SCAN run on YScAlInN4 (space group #25) (remark: doubtful: it includes the strain energy of another functional's geometry) finished: energy relative to the composition-weighted average of YScIn2N4 and YScAl2N4 in their Pmm2 forms = 21.34 meV/atom